formula  method  last level's depth below the conduction band minimum [eV]
Te impurity in 15-µm-thick silicon with a doping concentration of 6 × 10¹⁴ cm⁻³  PBE plus HSE06's difference at one k-point, with HSE06 band edges  0.210